DFT results

At the r2SCAN ΔSCF on HSE06 geometries level, an O atom (bonded to 1 H at 0.98 Å, 1 Ga at 1.96 Å, 1 Zn at 1.97 Å and 1 In at 2.26 Å; bonded to the added H; 4.9 Å into the amorphous InGaZnO4 from the interface) at an O vacancy with added 2 H (charge +4; 5.5 Å into the amorphous InGaZnO4 from the interface) in a stack of amorphous HfO₂/amorphous InGaZnO₄ heterostructure (remark: atoms' shifts narrowly missed their lab check; one small model of the interface; includes a wider rearrangement of the stack; atoms move off their sites; the passivant doesn't stay bonded at the defect) shows a core-level O 1s binding-energy shift (relative to the same atom without the defect) of 2.19 eV. According to DFT-r2SCAN, an O vacancy near the interface of orthorhombic HfO₂(100) on amorphous Al₂O₃ (0.8 Å into the orthorhombic HfO2 from interface 1, at a site bonded to 1 Al + 2 Hf) (remark: one site in one model; the same calculation in HSE06 missed its lab check) has a transition level above valence band of orthorhombic HfO2 (+2/+1) of 3.69 eV and a transition level above valence band of orthorhombic HfO2 (+1/0) of 3.91 eV.